First-principles data

Formula, Symmetry, Method, Remark, Result
ordered PbSe0.5S0.5, P4/mmm, r2SCAN meta-GGA, -, "Voigt–Reuss–Hill shear modulus 30.04 GPa; E_VRH 76.02 GPa; E_mix (ref. PbSe and PbS, both Fm-3m) 12.84 meV/atom; Poisson's ratio (Hill) 0.265; polycrystalline longitudinal sound velocity 3.484 km s⁻¹; vt (polycrystal) 1.969 km s⁻¹"
CoCu3, C2/c, MACE-MPA-0 (machine-learned potential), -, Voigt–Reuss–Hill shear modulus 56.86 GPa; E_VRH 150.3 GPa
PbSb2O6-type SrSb2O6, -, WC, -, Voigt–Reuss–Hill shear modulus 44.46 GPa; E_VRH 115.9 GPa; single-crystal elastic constant C11 214.4 GPa; single-crystal elastic constant C12 108.2 GPa; single-crystal elastic constant C13 55.67 GPa; single-crystal elastic constant C33 103.3 GPa
CdZn4STe4, Imm2, Stillinger-Weber (force field), -, Voigt–Reuss–Hill shear modulus 23.79 GPa; E_VRH 62.78 GPa
In3Ga2As5, Imm2, PET-OMAD-S+D3(BJ) (machine-learned potential), -, Voigt–Reuss–Hill shear modulus 28.13 GPa; E_VRH 73.36 GPa; Poisson's ratio (Hill) 0.304; estimated Vickers hardness (empirical correlation) 4.247 GPa; polycrystalline longitudinal sound velocity 4.196 km s⁻¹; vt (polycrystal) 2.226 km s⁻¹
rock-salt YN, -, PET-OMat-S (machine-learned potential), -, Voigt–Reuss–Hill shear modulus 118.7 GPa; E_VRH 283.2 GPa; single-crystal elastic constant C11 304.8 GPa; single-crystal elastic constant C12 78.02 GPa; single-crystal elastic constant C44 122.4 GPa; Poisson's ratio (Hill) 0.193
Hf3ZrSi4S4, I4mm, DFT (PBE), doubtful, Voigt–Reuss–Hill shear modulus 84.93 GPa; E_VRH 208.9 GPa; Poisson's ratio (Hill) 0.230; polycrystalline longitudinal sound velocity 5.834 km s⁻¹; vt (polycrystal) 3.455 km s⁻¹; Debye temperature (elastic) 444.3 K
Cs2AgInCl6 double perovskite, Fm-3m, DFT (PBEsol), -, Voigt–Reuss–Hill shear modulus 12.28 GPa; E_VRH 32.78 GPa; single-crystal elastic constant C11 51.55 GPa; single-crystal elastic constant C12 23.71 GPa; single-crystal elastic constant C44 11.30 GPa; Poisson's ratio (Hill) 0.334
Be10ZnCdO12, P1, MACE-MPA-0 (machine-learned potential), -, "Voigt–Reuss–Hill shear modulus 90.18 GPa; E_VRH 230.3 GPa; maximum zone-centre vibrational frequency of the computational cell 949.2 cm⁻¹; E_mix (ref. Be5ZnO6 and Be5CdO6, both Cm) 6.332 meV/atom"
K5Sr2Sb3, I4/mmm, PET-MAD-S 1.6 (machine-learned potential), -, Voigt–Reuss–Hill shear modulus 10.92 GPa; E_VRH 27.12 GPa; single-crystal elastic constant C11 33.15 GPa; single-crystal elastic constant C12 11.50 GPa; single-crystal elastic constant C13 10.24 GPa; single-crystal elastic constant C33 28.10 GPa
SnGe2SeTe2, P3m1, DFT-LDA, -, Voigt–Reuss–Hill shear modulus 31.65 GPa; E_VRH 77.23 GPa; single-crystal elastic constant C11 104.8 GPa; single-crystal elastic constant C12 22.69 GPa; single-crystal elastic constant C13 28.86 GPa
ordered AlP0.5As0.5, R3m, SevenNet-0 (machine-learned potential), -, Voigt–Reuss–Hill shear modulus 36.18 GPa; E_VRH 94.72 GPa; single-crystal elastic constant C11 134.7 GPa; single-crystal elastic constant C12 57.53 GPa; single-crystal elastic constant C13 52.53 GPa; single-crystal elastic constant C33 149.9 GPa
Hg2Zn3TeS2Se2, Pm, Stillinger-Weber (force field), -, "Voigt–Reuss–Hill shear modulus 23.40 GPa; E_VRH 62.75 GPa; maximum zone-centre vibrational frequency of the computational cell 421.8 cm⁻¹; E_mix (ref. Hg2Zn3S3Se2 and Hg2Zn3Te3Se2, both R3m) 15.09 meV/atom"
Ba2CaPbGe4O12, I4/mmm, MACE-MPA-0 (machine-learned potential), -, "Voigt–Reuss–Hill shear modulus 94.43 GPa; E_VRH 236.2 GPa; maximum zone-centre vibrational frequency of the computational cell 690.6 cm⁻¹; E_mix (ref. BaCaGe2O6 and BaPbGe2O6, both P4/mmm) 2.786 meV/atom"
Mg2Cu3Ag, R-3m, EAM (force field), -, Voigt–Reuss–Hill shear modulus 28.81 GPa; E_VRH 77.96 GPa; maximum zone-centre vibrational frequency of the computational cell 268.6 cm⁻¹; Poisson's ratio (Hill) 0.353; polycrystalline longitudinal sound velocity 4.644 km s⁻¹; vt (polycrystal) 2.215 km s⁻¹
HfZr7Si8, C2, PET-OMat-S (machine-learned potential), -, "Voigt–Reuss–Hill shear modulus 85.97 GPa; E_VRH 213.9 GPa; maximum zone-centre vibrational frequency of the computational cell 393.7 cm⁻¹; E_mix (ref. ZrSi and HfSi, both Cmcm) -0.824 meV/atom"
Mg5CdSeTe5, Cm, MACE-MPA-0+D3(BJ) (machine-learned potential), -, "Voigt–Reuss–Hill shear modulus 12.08 GPa; E_VRH 32.96 GPa; maximum zone-centre vibrational frequency of the computational cell 275.5 cm⁻¹; E_mix (ref. Cd6SeTe5 and Mg6SeTe5, both Cm) 6.455 meV/atom"
ZrHf3O8, C222, DFT (PBE), -, Voigt–Reuss–Hill shear modulus 46.97 GPa; E_VRH 129.7 GPa; maximum zone-centre vibrational frequency of the computational cell 783.3 cm⁻¹; Poisson's ratio (Hill) 0.381; polycrystalline longitudinal sound velocity 5.775 km s⁻¹; vt (polycrystal) 2.532 km s⁻¹
Hf5C2N3, R-3m, PET-MAD-S 1.6 (machine-learned potential), -, Voigt–Reuss–Hill shear modulus 154.6 GPa; E_VRH 375.6 GPa; single-crystal elastic constant C11 418.7 GPa; single-crystal elastic constant C12 108.4 GPa; single-crystal elastic constant C13 133.8 GPa; single-crystal elastic constant C33 383.1 GPa
In3GaSe2S2, P3m1, PET-OMat-S+D3(BJ) (machine-learned potential), -, "Voigt–Reuss–Hill shear modulus 15.24 GPa; E_VRH 38.94 GPa; maximum zone-centre vibrational frequency of the computational cell 290.3 cm⁻¹; E_mix (ref. In2SeS and Ga2SeS, both P-6m2) 27.06 meV/atom; Poisson's ratio (Hill) 0.277"
Cd3HgSeS3, Pm, PET-MAD-S 1.6+D3(BJ) (machine-learned potential), -, "Voigt–Reuss–Hill shear modulus 14.17 GPa; E_VRH 39.31 GPa; maximum zone-centre vibrational frequency of the computational cell 290.8 cm⁻¹; E_mix (ref. Cd3HgSe4 and Cd3HgS4, both Pm) 9.065 meV/atom"
Fe2Co3Al, P4/mmm, EAM (force field), -, Voigt–Reuss–Hill shear modulus 62.70 GPa; E_VRH 165.4 GPa; single-crystal elastic constant C11 195.9 GPa; single-crystal elastic constant C12 141.8 GPa; single-crystal elastic constant C13 130.8 GPa; single-crystal elastic constant C33 176.7 GPa
Al2InGa3Sb6, Cm, PET-MAD-S 1.6+D3(BJ) (machine-learned potential), -, Voigt–Reuss–Hill shear modulus 25.90 GPa; E_VRH 66.19 GPa; Poisson's ratio (Hill) 0.278; estimated Vickers hardness (empirical correlation) 3.911 GPa; polycrystalline longitudinal sound velocity 4.029 km s⁻¹; vt (polycrystal) 2.235 km s⁻¹
BiSbSeTe2, P2/m, PET-OMat-S+D3(BJ) (machine-learned potential), -, Voigt–Reuss–Hill shear modulus 16.38 GPa; E_VRH 42.30 GPa; Poisson's ratio (Hill) 0.291